DFT results

[phonons alone in r²SCAN, at 300 K] LuHgIn2 (P4/mmm): electron mean free path λ at room temperature (r2SCAN) = 12.7 nm
[r²SCAN] MgZnO2 (R-3m): V/N = 10 Å³/atom